Computed values

GaFeCu2 in P4/mmm, tetragonal by r²SCAN -> bulk modulus 145 GPa
CrAsO4 (chromium(III) arsenate) in I4_1md, tetragonal by r2SCAN+U -> bulk modulus 223 GPa
Ga5As3Se3 in Pmm2, orthorhombic by r2SCAN+rVV10 -> bulk modulus 54 GPa
CuMn2F9 in P-3m1 by r2SCAN+U -> bulk modulus 110 GPa
K2CaYbBi2 in P-4m2 by r2SCAN+rVV10 -> bulk modulus 19 GPa
ScTiIr2 in P4/mmm by r²SCAN -> bulk modulus 200 GPa
SnPdEr in Pnma, orthorhombic by r²SCAN -> bulk modulus 105 GPa
HfCoCuIn in F-43m by r²SCAN -> bulk modulus 138 GPa